DFT results

r²SCAN predicts that Fe₈Be₈AlSi₇ (space group I4mm, No. 107) has a density of 5.33 g/cm³, an energy above competing phases of 53 meV/atom, a cohesive energy of 4.55 eV/atom and a states at Fermi level of 0.33 per eV per atom.
r2SCAN+rVV10 predicts that ZnIn₂P₂Te (space group P-3m1, No. 164) has a density of 5.08 g/cm³, an energy above competing phases of 90 meV/atom and a cohesive energy of 3.08 eV/atom.
r2SCAN+rVV10 gives La2NiSnS6 (space group P-3m1) a density of 4.54 g/cm³, an energy above competing phases of 358 meV/atom, a cohesive energy of 4.73 eV/atom and a states at Fermi level of 0.28 per eV per atom.
r²SCAN predicts that CaBi₂TeSe₃ (space group Pm, No. 6) has a density of 6.39 g/cm³, an energy above competing phases of 48 meV/atom and a cohesive energy of 3.25 eV/atom.
r²SCAN predicts that Mg₂ScN₂H (space group P-3m1, No. 164) has a density of 3.04 g/cm³ and a cohesive energy of 4.37 eV/atom.
r²SCAN gives TiSi2N4 (space group P-3m1) a density of 3.64 g/cm³, an energy above competing phases of 101 meV/atom and a cohesive energy of 6.06 eV/atom.
r²SCAN gives AuF (space group C2/m, No. 12) a density of 10.04 g/cm³ and a cohesive energy of 2.82 eV/atom.
r2SCAN+U+rVV10 gives BiMo2O7 (space group P21/m) a density of 6.26 g/cm³, an energy above competing phases of 29 meV/atom and a states at Fermi level of 0.09 per eV per atom.
r2SCAN+U gives Fe₂GaCrO₆ (space group R3, No. 146) a density of 5.51 g/cm³ and an energy above competing phases of 19 meV/atom.
r2SCAN+rVV10 gives IrSb₂O₅ (space group Pmmn, No. 59) a density of 8.40 g/cm³, an energy above competing phases of 237 meV/atom, a cohesive energy of 4.56 eV/atom and a states at Fermi level of 0.28 per eV per atom.
GGA-PBEsol gives V3Ni2Si (space group Fd-3m) a density of 6.82 g/cm³, an energy above competing phases of 108 meV/atom and a states at Fermi level of 1.29 per eV per atom.
r2SCAN+rVV10 predicts that IrSbTe₄ (space group P1, No. 1) has a density of 8.06 g/cm³, an energy above competing phases of 54 meV/atom, a cohesive energy of 3.59 eV/atom and a states at Fermi level of 0.11 per eV per atom.
r²SCAN predicts that AlB₈ (space group C2/m, No. 12) has a density of 2.64 g/cm³, an energy above competing phases of 7 meV/atom, a cohesive energy of 5.94 eV/atom and a states at Fermi level of 0.03 per eV per atom.
r2SCAN+rVV10 gives Au₂SbO₃ (space group C2/m, No. 12) a density of 10.58 g/cm³, an energy above competing phases of 63 meV/atom, a cohesive energy of 3.99 eV/atom and a states at Fermi level of 0.17 per eV per atom.
r²SCAN gives NbGa₃B₂ (space group P3m1, No. 156) a density of 6.61 g/cm³, an energy above competing phases of 81 meV/atom, a cohesive energy of 4.85 eV/atom and a states at Fermi level of 0.33 per eV per atom.
Measurements on GeSe4 (amorphous) find a density of 4.37 g/cm³ (bulk glass). r2SCAN+rVV10 gives GeSe₄ (space group P-4, No. 81) a density of 4.81 g/cm³ and a cohesive energy of 3.06 eV/atom.